First-principles data

GGA-PBEsol run on Sc2Rh4ZnGa (P4/mmm) finished: density of states within about 0.4 eV of the Fermi level = 0.326 states/eV per atom
DFT-LDA run on Sn4GeSi7 (Cm, no. 8), neutral vacant Si site (site 2 of 7), 36-atom simulation cell, with respect to the elemental phases (remark: doubtful: it includes the strain energy of another functional's geometry) finished: formation energy = 1.3 eV